First-principles data

formula; space group; system; method; calculated smallest valence-to-conduction band gap at the same k-point [eV]
Mo2SeTe3; P3m1; +2% uniaxial strain along [11-20]; PBE+D3(BJ); 0.842